anatase-phase TiO<sub>2</sub> with 1 Ti replaced by Bi and 1 O replaced by F in a cell of 16 formula units, most stable of the configurations tested, unstressed, P1 space group
functional: r²SCAN+rVV10
remark: not checked against measurements
smallest unit-cell parameter: 3.781 Å
length of the second-longest cell vector: 3.802 Å
maximum lattice parameter: 9.850 Å
V per formula unit: 35.41 Å3
Δr<sub>max</sub> from ideal atomic positions: 0.75 Å